First-principles data

ZrCuSiAs-type AsLaMnO (space group P4/nmm, tetragonal), temperature: 300
functional: DFT (r2SCAN)
remark: without scattering by spins
lattice thermal conductivity in its best direction at 300 K by the Boltzmann equation in r2SCAN: 13.54 W/(m K)
mean lattice thermal conductivity with one isotope of each element at 300 K by the Boltzmann equation in r2SCAN: 10.67 W/(m K)
lattice thermal conductivity along a at 300 K by the Boltzmann equation in r2SCAN: 13.54 W/(m K)
lattice thermal conductivity along b at 300 K by the Boltzmann equation in r2SCAN: 13.54 W/(m K)
lattice thermal conductivity along c at 300 K by the Boltzmann equation in r2SCAN: 4.92 W/(m K)

ordered Ge₀.₇₅Si₀.₂₅O₂ (space group C2/m, monoclinic), temperature: 300
functional: DFT (r2SCAN)
lattice thermal conductivity in its best direction at 300 K by the Boltzmann equation in r2SCAN: 44.45 W/(m K)
mean lattice thermal conductivity with one isotope of each element at 300 K by the Boltzmann equation in r2SCAN: 37.61 W/(m K)
share of the heat-carrying phonons' scattering that is by four-phonon collisions at 300 K by the Boltzmann equation in r2SCAN: 2.1 %
free path beyond which half of the heat is carried at 300 K by the Boltzmann equation in r2SCAN: 79.2 nm
lattice thermal conductivity along a at 300 K by the Boltzmann equation in r2SCAN: 32.69 W/(m K)
lattice thermal conductivity along b at 300 K by the Boltzmann equation in r2SCAN: 44.45 W/(m K)

CuSbSeTe (space group Pnma, orthorhombic), temperature: 300
functional: r2SCAN+rVV10
lattice thermal conductivity in its best direction at 300 K by the Boltzmann equation in r2SCAN: 2.32 W/(m K)
mean lattice thermal conductivity with one isotope of each element at 300 K by the Boltzmann equation in r2SCAN: 1.73 W/(m K)
share of the heat-carrying phonons' scattering that is by four-phonon collisions at 300 K by the Boltzmann equation in r2SCAN: 13.2 %
free path beyond which half of the heat is carried at 300 K by the Boltzmann equation in r2SCAN: 47.2 nm
lattice thermal conductivity along a at 300 K by the Boltzmann equation in r2SCAN: 1.89 W/(m K)
lattice thermal conductivity along b at 300 K by the Boltzmann equation in r2SCAN: 2.32 W/(m K)

As₂GeSe₂Zn₃ (space group P-4m2, tetragonal), temperature: 300
functional: r2SCAN+rVV10
lattice thermal conductivity in its best direction at 300 K by the Boltzmann equation in r2SCAN: 17.00 W/(m K)
mean lattice thermal conductivity with one isotope of each element at 300 K by the Boltzmann equation in r2SCAN: 15.94 W/(m K)
share of the heat-carrying phonons' scattering that is by four-phonon collisions at 300 K by the Boltzmann equation in r2SCAN: 12.1 %
free path beyond which half of the heat is carried at 300 K by the Boltzmann equation in r2SCAN: 145.7 nm
lattice thermal conductivity along a at 300 K by the Boltzmann equation in r2SCAN: 17.00 W/(m K)
lattice thermal conductivity along b at 300 K by the Boltzmann equation in r2SCAN: 17.00 W/(m K)